Simulation summary

| crystal | space group | theory | result | experimental value |
|---|---|---|---|---|
| tetragonal CrB | I41/amd | DFT (r2SCAN) | density 6.33 g/cc; formation energy with respect to competing phases -66 meV/atom; cohesive energy (E_coh) 5.26 eV per atom; density of states at the Fermi energy 0.47 per eV per atom | density 6200 kg/m³, or 6.2 g/cm³ (tetragonal) |
| KHf2O3F3 | P-6 | DFT (r2SCAN) | magnetic moment per atom 0.00 μB/atom | - |